Calculated properties

According to RPBE//rev-vdW-DF2, MoO2(acac)2 adsorbed on Mo(110) precovered with 9.1 H per nm² (1.75 nm² cell, acac: acetylacetonate) (remark: the same calculation in rev-vdW-DF2 missed its lab check on clean surfaces; an adsorbed state may be short-lived) has a shift in adsorption energy vs. the clean surface (positive if weaker) of 0.53 eV.
At the rev-vdW-DF2 level, incoming H atom adsorbed on Ru(0001) with 15.7 Si per nm² already on the surface (periodic surface cell of 1.59 square nanometres) (remark: this method missed its lab check on clean surfaces; the search may have missed a lower arrangement of the layer; the clean surface's cell may differ in width) shows a shift in adsorption energy vs. the clean surface (positive if weaker) of 0.27 eV.
At the RPBE//rev-vdW-DF2 level, Rh(cod)Cp adsorbed on Rh(111) precovered with 5.7 NH per nm² (1.57 nm² cell, cod: 1,5-cyclooctadiene) (remark: the same calculation in rev-vdW-DF2 missed its lab check on clean surfaces; it binds differently on the clean surface) shows a shift in adsorption energy vs. the clean surface (positive if weaker) of 0.09 eV.
At the r2SCAN+rVV10//rev-vdW-DF2 level, Ni(Me-amd)2 adsorbed on Al/Ni-terminated NiAl(110) precovered with 21.9 Ni per nm² (1.64 nm² cell, Me-amd: N,N'-dimethylacetamidinate) (remark: the same calculation in rev-vdW-DF2 missed its lab check on clean surfaces; the surface itself rearranges; may include the slab's own magnetism; the program warned about an electronic state; it binds differently on the clean surface) shows a shift in adsorption energy vs. the clean surface (positive if weaker) of -0.73 eV.
According to rev-vdW-DF2, Al(dmap) adsorbed on Al-terminated θ-CuAl2(001) precovered with 2.7 dmap per nm² (1.83 nm² cell, dmap: 1-dimethylamino-2-propoxide) (remark: this method missed its lab check on clean surfaces; the surface itself rearranges; the search may have missed a lower arrangement of the layer; the clean surface's cell may differ in width; it binds differently on the clean surface) has a shift in adsorption energy vs. the clean surface (positive if weaker) of 2.02 eV.